Q: What does r2SCAN+rVV10 give for a trigonal BaMg2Sb2(10-11)/TiO2(100) [P42/mnm] stack?
A: The work of separation per unit area is 0.74 J/m², the shortest distance across the interface is 1.99 angstrom and the interfacial dipole shift is -1.55 eV.

Task: estimate the r2SCAN+rVV10 result for an orthorhombic BaPd(111)/columbite MgNb2O6(100) stack (remark: this method failed a lab check: work of separation).
Answer: work of separation per unit area 1.70 J/m²